| crystal | symmetry | case | theory | remark | result |
|---|---|---|---|---|---|
| reaction Ni(CH2CHCH2)(Cp)* → Ni(CH2CHCH2)* + (Cp)* on Ni-terminated δ-Ni2Si(100) (axes b < a < c) precovered with 22.9 Ni per nm² | - | in-plane cell area 1.05 nm² | rev-vdW-DF2 | the program warned about an electronic state | length of the breaking Ni-C bond in the transition state 2.69 Å; imaginary frequency of the transition state (magnitude, rigid slab) 74 cm-1; Bader charge on the adsorbate in the transition state (net) -0.74 e; zero-point energy contribution to the forward activation barrier -0.01 eV |
| WC | P-6m2 | gallium diffusing by the vacancy mechanism, on the C sublattice, in a pair with one C vacancy | r2SCAN | not checked against measurements; activation energies built on it missed their lab check | activation energy for migration within the (001) plane 3.51 eV; Em (3D), upper bound 5.93 eV; E_saddle,max (solute hops) − E_min (solute–vacancy pair) 2.10 eV |
| amorphous ternary oxide containing indium and zinc in a mole ratio of 2 to 1 | - | O atom (neighbours Zn at 1.91 Å (which has 4 O), Zn at 1.93 Å (4 O), In at 2.10 Å (6 O)), non-defective cell, melt-quench realization 5, spectrum broadened by 1 eV, photon energies calibrated using the experimental ZnO peak | r2SCAN with a full core hole | not checked against measurements; a learned potential made the glass | O K-edge absorption intensity at the top of peak 1 of 4 (as a cross section) 0.87 Mb; σ_peak (O K-edge, 2nd of 4 peaks) 0.76 Mb; oxygen K-edge X-ray absorption cross section at peak 3 of 4 0.57 Mb; peak absorption cross section σ_peak at the oxygen K edge (4th peak out of 4) 0.44 Mb |
| GaN | P6_3mc | Ga-site Sn at an a-type TED, Burgers vector 1/3⟨11-20⟩, line along [0001], glide plane (1-100), core structure: 8 ring, one defect per 10.4 Å of line | HSE06 on r2SCAN geometries | the same calculation in r2SCAN missed its lab check in Si; the clean core has a lower form, which was corrected for | defect–dislocation binding energy for q = +1, positive for attraction 1.16 eV |
| Si2H6(ad) → SiH3SiH2(ad) + H(ad) on Ni/Si-terminated NiSi(111) precovered with CO at 8.6 × 10¹⁴ cm⁻² | - | in-plane cell area 1.16 nm² | optB88-vdW//rev-vdW-DF2 | the same calculation in rev-vdW-DF2 missed its lab check on clean surfaces' barriers; the surface itself rearranges; the layer rearranges into a higher form than its reference, and a lower one may exist; it binds differently on the clean surface; the clean surface's value is doubtful | ΔETS relative to the clean surface (gas-phase reference for both) 1.18 eV |
| hydrogen-terminated silicon (110) with one Si-H bond per top-layer atom | - | etch step (*Si)(*SiH)2SiH + H2O(g) + H2O(g) → (*SiH)2SiH(OH) + *SiH + H2O(g) (H2O breaking the Si-Si back bond, with a second H2O as the proton's relay), simulation cell of 1.25 nm² | r2SCAN+rVV10 | its k-points omit Γ, so the gap may be too wide | slab HOMO energy vs. vacuum before the reaction step -5.31 eV; E_LUMO (slab, before reaction, vs. vacuum) -3.23 eV; E_HOMO − E_vac of the slab (after the step, any gaseous product desorbed) -5.11 eV; lowest unoccupied orbital energy ε_LUMO of the slab relative to E_vac (post-step, any volatile product removed) -3.00 eV |
| monoclinic HfO2 | - | C_O–La_Hf pair, O sublattice position coordinated by 4 Hf atoms, mean separation 2.20 Å, total spin magnetization 1 μB (charge state -2), 0 μB (charge state -3), metastable state of the -3 defect | DD-r2SCAN | the pair isn't bound at some charges; such values missed their lab check | Franck–Condon energy EFC in final charge state -2, from the ground-state geometry of initial charge state -3 0.99 eV; SHR in charge state -2, from the geometry of charge state -3 30; effective harmonic phonon energy of the q = -2 potential energy curve in the -2/-3 configuration coordinate diagram 27 meV; Franck–Condon energy EFC in final charge state -3, from the ground-state geometry of initial charge state -2 0.96 eV; SHR in charge state -3, from the geometry of charge state -2 28; effective harmonic phonon energy of the q = -3 potential energy curve in the -2/-3 configuration coordinate diagram 27 meV |
| hydroxylated hexagonal La2O3(0001) (10.0 OH/nm²) | - | surface O atom (bonded to 2 La, and to Zr of the adsorbate; 0.2 Å below the adsorbate-free surface's top heavy atom) beside the adsorbed product of the step O-H* + Zr(NEtMe)4 → O-Zr(NEtMe)3* + HNEtMe, adsorbed at an areal density of 0.83/nm² | HSE06 ΔSCF on r2SCAN+rVV10 geometries | its lab check passed, but had no case like this; one of several forms of this termination; the surface is metastable, as it has a lower form; the product may have lower forms; a little less sure, as it converged slowly | EB(O 1s) (adsorbate-free surface E_vac = 0, calibrated to one experimental line) 532.66 eV |
| a single Pt adatom on monolayer MoTe2 | - | - | transition-state theory on r2SCAN+rVV10 | this method missed its lab check on barriers | hopping rate per path in the easiest direction at 25 °C 1.6 s⁻¹; hopping rate per path in the easiest direction at 100 °C 490 s⁻¹; hopping rate per path in the easiest direction at 250 °C 340000 s⁻¹; hopping rate per path in the easiest direction at 400 °C 1.3e+07 s⁻¹ |
| C at a subsurface interstitial site of Al-terminated θ-CuAl2(001) | - | energetically most favourable site 2.15–5 Å into the slab, at 1.4 C atoms per square nanometre | RPBE on rescaled rev-vdW-DF2 geometries | the same calculation in rev-vdW-DF2 missed its lab check on pure metals | carbon absorption energy from CH4 gas with release of 2 H2 to the gas phase (positive = endothermic) 2.93 eV; E_rel with respect to C_ads 0.53 eV |
| α-cristobalite SiO2(101) with a single-silanol density of 4.9 nm⁻² | - | band of the C-C stretch of CH3 bonded to C (mixed with the Si-O stretch of O bonded to C and Si; O-C stretch of CH2 bonded to C and O; one mode per cell) at the reacting site after the step O-H* + SiMe3(OEt) → O-SiMe2(OEt)* + CH4, in-plane cell area of 1.6 nm² | rev-vdW-DF2 | not checked against measurements; the product may have lower forms | infrared intensity I⊥ (per cell, field perpendicular to the surface plane) 29 km/mol |
| GeSe2 in non-crystalline form | - | reaction Ge-Se + H2S → Ge-SH + H-Se of one molecule with one Ge-Se bond, site selected for a low-lying product state, Ge–Se distance 2.38 Å, first shell of 4 Se for the attacked Ge and 2 Ge for the leaving Se, Ge–Se–Ge = 81° | transition-state theory on r2SCAN+rVV10 | not checked against measurements; a learned potential made the glass; no tunnelling or back reaction | log10 prefactor (s⁻¹, incl. ZPE term, 900 °C) 11.4 |